formula, symmetry, case, functional, remark, result, expt.
ordered Rb₀.₅K₀.₅SrI₃, "R3, #146", "Se substituting for I (site 1 of 2), substituted fraction x = 1/18", DD-RSH-CAM, doubtful, calculated widest band gap in the vicinity of the Fermi level 3.516 eV, -
15R-zinc(II) sulfide, "R3m, #160", "Sb substituting for S (site 4 of 5), 6.67% Sb doping", PBE0, "doubtful: a missing or small moment may come from starting with too little spin, or none", calculated widest band gap in the vicinity of the Fermi level 2.211 eV; calculated electronic gap between occupied and empty levels 0.000 eV; net magnetic moment of the simulation cell (spin only) 0.000 μB; maximum atom-resolved spin moment 0.000 μB, "undoped ZnS (sphalerite, F-43m): band gap = 3.54 eV (298 K)"